DFT results

At the DFT (r2SCAN) level, rhombohedral WPt3 (R-3m, rhombohedral) shows a volume of 15.4 Å³/atom. According to DFT (r2SCAN), monoclinic Pt2SnSb (P21/m, monoclinic) has a volume of 19.8 Å³/atom. According to DFT (r2SCAN), cubic Cr3Te4 (I-43m, cubic) has a volume of 25.6 Å³/atom. At the r²SCAN+rVV10 level, rhombohedral Rb2Co3Ni6In6Sn5 (R-3m, rhombohedral) shows a volume of 20.5 Å³/atom. According to DFT (r2SCAN), tetragonal Pd16AlBi7 (P4/mmm, tetragonal) has a volume of 18.1 Å³/atom. According to DFT (r2SCAN), ZnRh2Se4 (Fd-3m) has a volume of 20.4 Å³/atom. According to B3LYP, tetragonal Zn8Be8Ge15OsN32 (P-4, tetragonal) has a volume of 10.6 Å³/atom. At the HSEsol level, orthorhombic CsAgSiTe3 (Cmcm, orthorhombic) shows a volume of 37.9 Å³/atom. According to r²SCAN+rVV10, CaBi2Se4 (R-3m) has a volume of 28.4 Å³/atom. According to r²SCAN+rVV10, rhombohedral TlGeF3 (R3m, rhombohedral) has a volume of 18.4 Å³/atom. According to r²SCAN+rVV10, KAg2VO4 (I-42d) has a volume of 14.2 Å³/atom. At the DFT (r2SCAN) level, rhombohedral InZrN2 (R-3m, rhombohedral) (no spin) shows a volume of 15.4 Å³/atom. According to r²SCAN+rVV10, rhombohedral NaSc6RhI12 (R-3, rhombohedral) has a volume of 33.1 Å³/atom. According to r²SCAN+rVV10, tetragonal AgCu2NbTe4 (P-42m, tetragonal) has a volume of 27.6 Å³/atom. At the DFT (r2SCAN) level, ReMn7Co16Si8 (Fm-3m) shows a volume of 11.1 Å³/atom. At the DFT (r2SCAN) level, monoclinic PrNi7 (C2/m, monoclinic) shows a volume of 13.1 Å³/atom. According to DFT (r2SCAN), rhombohedral Hf2TaMoC4 (R-3m, rhombohedral) has a volume of 11.5 Å³/atom. According to r²SCAN+rVV10, trigonal Mg2Ga2Te2S3 (P-3m1, trigonal) has a volume of 23.9 Å³/atom. According to DFT (r2SCAN), hexagonal BaLa4Al3Si7 (P-6m2, hexagonal) has a volume of 23.4 Å³/atom. At the DFT (r2SCAN) level, rhombohedral PdTe3 (R-3m, rhombohedral) shows a volume of 26.1 Å³/atom. At the r²SCAN+rVV10 level, rhombohedral K3NaSn4O6 (R3, rhombohedral) shows a volume of 19.3 Å³/atom. At the r²SCAN+rVV10 level, monoclinic CdF2·H2O (P21, monoclinic) shows a volume of 10.4 Å³/atom. According to DFT (r2SCAN), orthorhombic Co3As (Cmcm, orthorhombic) has a volume of 11.5 Å³/atom. At the r²SCAN+rVV10 level, monoclinic Cs2GaTaSe4S (C2, monoclinic) shows a volume of 31.2 Å³/atom. At the HSE06+D3 level, ZnAlPS (R3m) shows a volume of 19.5 Å³/atom. At the r²SCAN+rVV10 level, tetragonal Pb2SeF2 (I4/mmm, tetragonal) shows a volume of 20.3 Å³/atom. According to DFT (PBEsol), tetragonal Sc8C5F3 (P-4m2, tetragonal) has a volume of 12.4 Å³/atom. At the r²SCAN+rVV10 level, rhombohedral TlScO2 (R-3m, rhombohedral) shows a volume of 15.2 Å³/atom. According to hybrid DFT (HSE06), CaLuAlO4 (Pnma) has a volume of 13.3 Å³/atom. At the r²SCAN+rVV10 level, RbLi2Bi3Se3S3 (C2/m) shows a volume of 27.3 Å³/atom. According to DFT (r2SCAN), Ti(CO3)2 (Pa-3) has a volume of 11.8 Å³/atom. At the r²SCAN+D4 level, monoclinic SbAsOSeS (P21, monoclinic) shows a volume of 24.4 Å³/atom.